DFT results

r2SCAN run on Sn2SiSe2S2 [Cm, #8] finished: electron band mass = 0.44 m_0
r2SCAN+SOC run on Ba2Mg6Ge3 [P31m, #157], gallium incorporated on the germanium sublattice, 1 in 9 (remark: doubtful: it includes the strain energy of another functional's geometry) finished: substitutional energy = 0.63 eV
PBEsol run on V2MnCo9 [P4/mmm, #123], neutral manganese on the cobalt site (site 1 of 4), 48-atom cell, from the pure elements (remark: doubtful) finished: ΔE_f = -0.29 eV
HSEsol run on IrRhCo2 [I-4m2], (100) surface, 7.2 Å film finished: calculated bandgap = 0.00 eV